DFT results

formula, symmetry, theory, E_f [eV per atom]
Li2SrHg, Fm-3m, r²SCAN, -0.19
BaLaAgCl6, P-6, r²SCAN, -2.36
monoclinic RbTl2In2Br5, P2, r2SCAN+rVV10, -1.06
Y2Pt, Pnma, LDA, -0.94